formula	case	functional	metastable trap level Et − Ev (4+/3+) [eV]	metastable trap level Et − Ev (3+/2+) [eV]	metastable trap level Et − Ev (2+/1+) [eV]
monoclinic HfO2	Li in an interstitial position adjacent to a C dopant on an O site	r2SCAN	1.83	1.79	1.90